According to optB88-vdW//rev-vdW-DF2, Zn-precovered Mo(110) (14.3 Zn per nm²) with adsorbed MoO$_{2}$Br$_{2}$ (1.12 nm² cell) (remark: the same calculation in rev-vdW-DF2 missed its lab check on clean surfaces; it may split as it lands) has an adsorption energy relative to that on the clean surface (positive = destabilized) of 3.92 eV.